BaF6GaLi (No. 162) / DFT-PBE / energy per atom referenced to the P-31c atomic arrangement 307.3 meV atom⁻¹